Simulation summary

YIn₃₀MoSe₄₀S₈ (space group P1); r2SCAN+rVV10; compression modulus 45 GPa
Sc3ON2 (space group Immm); r2SCAN; compression modulus 206 GPa